First-principles data

alpha-trisilicon tetranitride (space group P31c, #159), (10-10)-oriented surface
functional: r2SCAN
surface energy per unit area: 3.01 J m⁻²
experimental value: Si3N4 (phase not stated): mean surface energy = 1.8 J/m² (clean powder surface)

ordered Sn₀.₀₂₅Ge₀.₆₂₅Si₀.₃₅ (space group P-4, #81), (1 1 0)-oriented surface
functional: r2SCAN
surface energy per unit area: 1.27 J m⁻²

CoGa2Al (space group Cmcm), (130) surface
functional: r2SCAN
surface energy per unit area: 1.31 J m⁻²

Ba₁₆Ga₆O (space group C2, #5), (1 0 0)-oriented surface
functional: r2SCAN
surface energy per unit area: 0.34 J m⁻²

3R-tungsten(IV) sulfide, (11-20)-oriented surface
functional: r2SCAN+rVV10
surface energy per unit area: 2.26 J m⁻²

ordered Hf₂IrPdSnSb₀.₅As₀.₅ (space group R3m, #160), (01-12)-oriented surface
functional: r2SCAN
remark: may be polar
surface energy per unit area: 1.94 J m⁻²

LiMnPd₁₄S₁₆ (space group Cm, #8), (0 1 0)-oriented surface
functional: r2SCAN
surface energy per unit area: 0.89 J m⁻²

Sc₃Ti₄WRu₄Os₄ (space group Fm-3m, #225), (3 1 1)-oriented surface
functional: r2SCAN
surface energy per unit area: 3.02 J m⁻²

NaY₂F₇ (space group R-3m, #166), (01-12)-oriented surface
functional: r2SCAN
surface energy per unit area: 0.42 J m⁻²

Ni₄GaGeSi₂ (space group Pm, #6), (0 1 1)-oriented surface, non-spin-polarized
functional: r2SCAN+rVV10
surface energy per unit area: 1.85 J m⁻²

BaSi₃O₇ (space group Ama2, #40), (1 0 0)-oriented surface
functional: r2SCAN
remark: may be polar
surface energy per unit area: 1.64 J m⁻²

Nb2S3 (space group P-31m), (0001) surface
functional: PBEsol
surface energy per unit area: 0.06 J m⁻²

Ni₂SnI₆ (space group R3m, #160), (01-12)-oriented surface
functional: r2SCAN+rVV10
surface energy per unit area: 0.20 J m⁻²

Rh₃Ge₂ (space group P-3m1, #164), (0001)-oriented surface
functional: r2SCAN
surface energy per unit area: 1.52 J m⁻²

NaSr₄GaAs₂Te₃ (space group C2/c, #15), (0 0 1)-oriented surface
functional: r2SCAN+rVV10
surface energy per unit area: 0.48 J m⁻²

VB₂ (vanadium diboride) (space group R-3m, #166), (10-17)-oriented surface
functional: r2SCAN
surface energy per unit area: 3.12 J m⁻²

Mg2HfSn3I14 (space group P1), (011) surface
functional: r2SCAN
surface energy per unit area: 0.07 J m⁻²

Pt₃Ag₂Au₃B (space group P-62m, #189), (10-10)-oriented surface
functional: r2SCAN
remark: perhaps lowered by a distortion
surface energy per unit area: 0.86 J m⁻²

LaWB₄ (space group Pbam, #55), (2 1 1)-oriented surface
functional: r2SCAN
surface energy per unit area: 2.24 J m⁻²

RaTiO₃ (space group P6₃/mmc, #194), (11-20)-oriented surface
functional: r2SCAN+rVV10
surface energy per unit area: 1.39 J m⁻²

Sc₄Se₃SCl₄ (space group Cmm2, #35), (0 2 1)-oriented surface
functional: r2SCAN+D4
surface energy per unit area: 0.36 J m⁻²

PtBe (space group P2₁3, #198), (2 2 1)-oriented surface
functional: r2SCAN
surface energy per unit area: 1.93 J m⁻²

Y₃AuO₆ (space group Cmmm, #65), (0 2 1)-oriented surface
functional: PBEsol
surface energy per unit area: 0.98 J m⁻²

KBa7Sc4Nb4O24 (space group P-43m), (100) surface
functional: PBEsol
surface energy per unit area: 1.00 J m⁻²

Ti₂FeCo₃Sn₂ (space group Pn-3m, #224), (2 2 1)-oriented surface
functional: r2SCAN
surface energy per unit area: 2.16 J m⁻²

cubic BAs (space group F-43m), (210) surface
functional: r2SCAN+rVV10
remark: may be polar
surface energy per unit area: 2.05 J m⁻²

Ni6GeP2 (space group P-62m), (21-31) surface, no spin
functional: r2SCAN
surface energy per unit area: 1.37 J m⁻²

Hg₂Ti₃Ta₂O₁₃ (space group C2/c, #15), (1 0 0)-oriented surface
functional: r2SCAN+U
surface energy per unit area: 0.38 J m⁻²

orthorhombic SrCuO₂, (0 1 0)-oriented surface
functional: r2SCAN+U+rVV10
surface energy per unit area: 0.87 J m⁻²

LaThC₂ (space group R-3m, #166), (11-23)-oriented surface
functional: r2SCAN+rVV10
surface energy per unit area: 0.72 J m⁻²

SmMgCu (space group P-62m, #189), (21-30)-oriented surface
functional: r2SCAN
surface energy per unit area: 1.10 J m⁻²

Ac₃Mg₃Ni₂Zn (space group P-62m, #189), (21-30)-oriented surface, non-spin-polarized
functional: PBEsol
surface energy per unit area: 0.92 J m⁻²